Calculated properties

When p-type carriers in Ba₂RuH₆ (Fm3̄m) is calculated with HSE06+SOC (remark: The holes are so heavy that they may hop rather than move in bands, which the calculation assumes), the thermopower S with 1e+18 carriers/cm³ at 600 K is 837 μV/K, the thermopower S with 1e+19 carriers/cm³ at 600 K is 638 μV/K, the thermopower S with 1e+20 carriers/cm³ at 600 K is 441 μV/K and the thermopower S with 1e+21 carriers/cm³ at 600 K is 249 μV/K.